Simulation summary

[HSE] interstitial C near the interface of SiO2 on the polar faces of 4H-SiC, 0.7 Å into the 4H-SiC from interface 2, the C face, (000-1), of 4H-SiC against SiO2, bonded to 1 C + 3 Si at charge +2, bonded to 1 C + 1 H + 2 Si at charge -2 (remark: one site in one model; this method missed its lab check): isotropic part of the C-13 hyperfine tensor on the atom with the most spin, charge state +1 = 99.6 MHz